Simulation summary

WC gives Mg₇Mn [No. 225] (in the unit cell of Mg₇Ti) a magnetization M of 0.5 μ_B/atom.